{"compound": "LiGa₂VN₄ (lithium gallium vanadium nitride)", "space_group": "Pmn2₁", "method": "GGA-PBEsol", "shear modulus μ [GPa]": 71, "Young's modulus [GPa]": 182}